Formula; Symmetry; System; Theory; Average outward displacement of the defect's nearest neighbors [Å]; Maximum host-atom displacement Δr_max [Å]
RuIrO4; Cmmm, no. 65; neutral O vacancy (VO) (next to 2 Ir and 1 Ru), in-plane biaxial strain of -1.5%, (100)-oriented ({110} in the tetragonal setting), supercell size 24 atoms; GGA-PBEsol; -0.120; 0.160